With GW (G0W0 from r2SCAN), we obtain for wolframite TaInO4 (space group #13) (start: r²SCAN) a computed energy gap of 5.7 eV.

Calculations on the (101) tetragonal Nb2Sr3O7 surface (space group #139) with r2SCAN meta-GGA yield a WF of 2.1 eV.

With HSE06 hybrid DFT, we obtain for trigonal Mo2Te3Se (space group #156) a computed Eg^dir of 1.13 eV.

With r2SCAN meta-GGA, we obtain for the (112) tetragonal Mo7Zr surface (space group #123) a WF of 4.4 eV.

With r2SCAN+rVV10, we obtain for monoclinic Gd2CaTe4 (space group #12) (temperature: 300) a 4ph scattering rate Γ_4ph normalised by the total rate for heat-carrying modes at 300 K (BTE with r2SCAN force constants) of 7.0 % and a κ-weighted median phonon MFP (r2SCAN, BTE, 300 K) of 35.2 nm.

With r2SCAN+rVV10, we obtain for orthorhombic Bi2CdBa2 (space group #36) a ρ_calc of 6.80 g/cm3, an energy relative to competing phases of -33 meV atom⁻¹ and an atomization energy per atom of 3.13 eV atom⁻¹.

Calculations on hexagonal BaGaBO3F2 (space group #176) with r2SCAN meta-GGA yield a ρ_calc of 5.07 g/cm3, an energy relative to competing phases of -21 meV atom⁻¹ and an atomization energy per atom of 5.69 eV atom⁻¹.

With HSEsol, of the electrons alone, at long wavelengths, we obtain for RbNb2PSe10 (space group Pc) a birefringence Δn of 0.574 and a RI of 2.480.

With DFT (PBEsol), we obtain for CrMnB2 (space group Amm2) a formation energy per atom of -0.5 eV atom⁻¹.

Calculations on monoclinic Y5Te8 (space group #12) with r2SCAN+rVV10 yield a ρ_calc of 5.24 g/cm3, an energy relative to competing phases of 81 meV atom⁻¹, an atomization energy per atom of 4.74 eV atom⁻¹ and a density of states at the Fermi energy of 0.41 per eV per atom.

Calculations on tetragonal Al2BeTe4 (space group #82) (temperature: 300) with Boltzmann equation in PET-MAD, on a structure that the potential relaxed and DFT didn't yield a relative weight of the Wigner coherence term in κ_lat at 300 K (BTE with an ML interatomic potential) of 0.40 %, a four-phonon scattering fraction for heat-carrying phonons at 300 K (BTE, MLIP) of 7.1 %, a phonon mean free path at which the normalized cumulative κL reaches 0.5 (BTE with an MLFF, T = 300 K) of 101.0 nm, a BTE-calculated a-axis lattice thermal conductivity κL at T = 300 K using a machine learning potential (MLP) of 10.30 W m⁻¹ K⁻¹, a lattice thermal conductivity along the b axis at 300 K from the Boltzmann transport equation with a machine-learning potential of 10.30 W m⁻¹ K⁻¹ and a MLIP-based BTE lattice thermal conductivity along c at 300 K of 10.55 W m⁻¹ K⁻¹.

Calculations on tetragonal Fe3B (space group #82) with r2SCAN meta-GGA yield a bulk modulus B0 of 194 GPa.

With r2SCAN, with HSE06's ε∞, we obtain for CaLaCrTiO6 (space group Pc) a static relative permittivity of 29.

With r2SCAN meta-GGA, we obtain for cubic Ga2In6PtO8 (space group #225) a shear modulus of elasticity of 59 GPa and a Young's modulus E of 157 GPa.

Calculations on alpha-CrSr2O4 with r2SCAN meta-GGA yield a maximum atomic magnetic moment μ_max of 1.59 Bohr magnetons, a magnetization of 0.00 T, an unsigned degree of spin polarisation at EF of 0.00 % and an energetic preference for ferromagnetism over the lowest-lying alternative ordering of -16 meV per magnetic atom.

Calculations on trigonal Bi2Pb2Te4S (space group #164) with strained cells' levels (r2SCAN, without spin-orbit coupling) yield an electron deformation potential of 3.7 eV.

Calculations on the (010) orthorhombic perovskite AlScO3 surface with r2SCAN meta-GGA yield a surface formation energy of 1.8 J/m2.

Calculations on monoclinic Hg2Ge2AsP3 (space group #5) with HSE06+D3 yield a total magnetic moment per atom of 0.0 μ_B/atom.

Calculations on monoclinic HgCu2SiTe3Se (space group #8) with r2SCAN+rVV10 yield a computed energy gap of 0.1 eV.

With AMSET without the carriers' screening of phonons (r2SCAN's bands fitted to HSE06's, with spin-orbit coupling), we obtain for monoclinic CdAg2SiTeS3 (space group #8) a POP share of the total electron scattering rate at 600 K (pure crystal) of 94 %, an n-type power factor anisotropy at 600 K (AMSET, best-axis peak over worst-axis value at the same doping) of 1.3, an AMSET power factor at 600 K and optimal electron doping along the most favourable axis of 4.5 μW/(cm K²), an n-type electrical conductivity from AMSET at a carrier density of 10¹⁹ cm⁻³ and T = 600 K of 97 S/cm and an AMSET-calculated mobility at 600 K for an electron concentration of 10¹⁹ cm⁻³ of 61 cm² V⁻¹ s⁻¹.

Calculations on AgAu7 (space group Fm-3m) with r2SCAN meta-GGA yield a ρ_calc of 17.64 g/cm3, an energy relative to competing phases of 1 meV atom⁻¹, an atomization energy per atom of 3.38 eV atom⁻¹ and a density of states at the Fermi energy of 0.26 per eV per atom.

Calculations on Ba3Sr4O7 (space group R-3m) (temperature: 300) with Boltzmann equation in the hybrid HSE06 yield a Tr(κph)/3 at 300 K at the HSE06 level of 3.4 W m⁻¹ K⁻¹, a lowest directional lattice thermal conductivity at 300 K from the Boltzmann transport equation with HSE06 of 3.17 W m⁻¹ K⁻¹, a highest-to-lowest directional ratio of lattice thermal conductivity κl at 300 K obtained by solving the BTE with HSE06 of 1.11 and a mode-averaged relative phonon linewidth ⟨Γ/ω⟩ (HSE06 + BTE, 300 K) of 4.66 %.

Calculations on InAl7As8 (space group F-43m) with r2SCAN+rVV10 yield a computed energy gap of 1.7 eV.

Calculations on L10-ordered GaMn with r2SCAN meta-GGA yield a shear modulus of elasticity of 69 GPa and a Young's modulus E of 168 GPa.